Computed values

Crystal  Space group  Case  Method  Remark  Result
a-InGaZnO (In:Ga:Zn = 10:1:1)  -  In atom (bonded to 5 O; 3.65 Å from the defect) at an O vacancy holding one H (charge +1; as H on metal; the missing O was bonded to 3 In; nearest metals In at 2.0 Å, In at 2.3 Å, In at 2.4 Å, In at 3.1 Å and In at 3.6 Å)  r²SCAN  such values missed their lab check, which had only other elements; a learned potential made the glass  ¹¹⁵In quadrupolar coupling constant C_Q -129 MHz; η (EFG) 0.19
alpha-Al2O3  R-3c  Ge on Al's site, charge +1, no free-carrier scattering, 1e20 defects/cm³, 300 K, relaxation-time approximation  PBEsol (partly with r2SCAN force constants) + T-matrix and Boltzmann transport  the same calculation in r2SCAN missed its lab check on dopants that give free carriers; the defect's scattering is probably a little low  phonon frequency at 50% cumulative lattice thermal conductivity 4.4 THz; phonon mean free path (MFP) at which cumulative κ reaches 50% of the total 48 nm
H_i near the SiO₂/4H-SiC interface, polar (0001) and (000-1) faces  -  1.0 Å into the 4H-SiC from interface 1, the Si face, (0001), of 4H-SiC against SiO2, bonded to 1 C + 1 Si at charge +1, bonded to 3 Si at charge -1  HSE06  one site in one model  total spin magnetisation in charge state 0 1 Bohr magnetons; nearest-neighbour distance of the H atom (H–C), q = 0 1.088 Å; IAO charge of the H atom, charge state 0 0.14 e; peak single-atom spin from Hirshfeld population analysis, on Si, in the 0 charge state 0.32 Bohr magnetons
low-cristobalite SiO₂ (101) facet terminated by single silanols at 4.9/nm²  -  surface O atom (bonded to H and Si, and to Ga of the adsorbate; 0.1 Å above the adsorbate-free surface's top heavy atom) beside intact adsorbed Ga(NMe2)3, 0.61 nm⁻² coverage  r2SCAN ΔSCF on r2SCAN+rVV10 geometries  its lab check passed, but had no case like this; at best metastable, as a reacted form is lower  O 1s XPS peak position on a binding-energy scale zeroed at the adsorbate-free surface's vacuum level and calibrated with one measured line 539.25 eV; O 1s BE shift from the substrate signal 1.28 eV; O 1s XPS shift due to initial-state effects, measured from the substrate's own peak 1.34 eV; core-hole screening contribution to the O 1s BE shift relative to the substrate signal -0.06 eV
Ru (0001), bare  -  inhibitor layer of butanethiol (bound by BuSH → C4H9S* + ½ H2), 1.57 nm² surface unit cell  RPBE//r2SCAN+rVV10  r2SCAN+rVV10 missed its lab check on layers' densities and losses  full-layer coverage, until sites run out or further molecules gain over 2.0 eV less than the first 5.7 molecules per nm²
Si2Cl6 adsorbed on Si-terminated ZrSi2(021) (axes c < a < b)  -  -  rev-vdW-DF2  -  change in zero-point energy upon adsorption 0.02 eV; Bader charge on the adsorbate (net) -0.11 e; ΔΦ_ads at an area of 0.92 nm² per adsorbate -0.13 eV; top harmonic vibrational frequency of the adsorbed species 581 cm-1
HfZrO₄  Pc, No. 7  F-H pair (F_O–Hᵢ), polar orthorhombic phase, Hf and Zr in alternate (001) planes, charge +1, spin 1/2, on the O site with 1 Hf and 2 Zr at a mean 2.11 Å, about C1 symmetry, nucleus: Hf with 7 O at 2.05 to 2.24 Å, 3.4 Å from the atom with the most spin  PBEsol on HSE06 geometries  this charge is never the stable one  spin density integrated over the atom's Voronoi cell 0.024 electrons
interstitial O at the coincidence interface of tetragonal MoSi2(110) with Ru(0001)  -  energetically preferred site, coverage of one solute per 1.24 nm², surface cells matched 7:19, misorientation 4.2°, Ru in-plane strains 1.6% and 1.3%  r²SCAN  an idealized interface, with no sites tried inside the Ru  nearest Ru neighbor distance of the O solute 1.94 Å; nearest Mo neighbor distance of the O solute 2.03 Å; nearest Si neighbor distance of the O solute 2.39 Å; Bader charge on the O solute atom -1.04 e; volume of the Voronoi polyhedron around the O solute 10.0 Å^3
hydroxylated monoclinic HfO2(-111), with 2.3 terminal OH and 2.3 bridging OH per nm²  -  C atom (bonded to H, O and C, and to O of the surface) of intact adsorbed MeCHO, coverage 0.76 per nm²  PBEsol ΔSCF on r2SCAN+rVV10 geometries  its lab check passed, but had no case like this; a bond of the surface opens  C 1s XPS peak position on a binding-energy scale zeroed at the adsorbate-free surface's vacuum level and calibrated with one measured line 292.38 eV
InGaZnO₄  P2/m, No. 10  Re replacing Ga, Ga and Zn ordered in rows, charge +4, atom: In with 6 O at 2.12 to 2.53 Å, 3.8 Å from the defect  HSE06 ΔSCF on r2SCAN geometries  such values missed their lab check, which had only other elements  In 3d binding energy shift with respect to the corresponding site in the pristine bulk 1.31 eV; In 3d XPS chemical shift vs. the mean of all indium sites in the defect-free crystal 1.28 eV
surface reaction CF₃C(O)CC(CF₃)O_ads → CF₂C(O)CC(CF₃)O_ads + F_ads on single-crystal Cu(111)  -  -  rev-vdW-DF2  not checked against measurements  reaction energy E_rxn, non-interacting separate adsorbates 0.59 eV
Si  -  B-O pair (B_Si–Oᵢ), charge -1, atom: B with 4 Si at 2.03 to 2.09 Å, part of the defect  PBEsol ΔSCF on r2SCAN geometries  such values missed their lab check, which had only other elements; one k-point can split like atoms by about 0.3 eV  B 1s core-level binding energy shift relative to substitutional B on the Si site in charge state -1 -0.25 eV